Computed values

Within PBEsol, a dilute Os solute in Hf3C2N (P-3m1) is found to have a solution enthalpy ΔH_sol of osmium of 2.35 eV, a ΔH_sol(Os) at saturation of 2.35 eV and a V(cell with one Os solute) − V(pristine cell) of -5.5 Å^3.
Osmium dissolved at low concentration in Co₅Fe₂ (No. 12) was studied in r2SCAN, where its solution enthalpy ΔH_sol of osmium equals 0.74 eV, its ΔH_sol(Os) at saturation equals 0.74 eV and its V(cell with one Os solute) − V(pristine cell) equals 4.2 Å^3.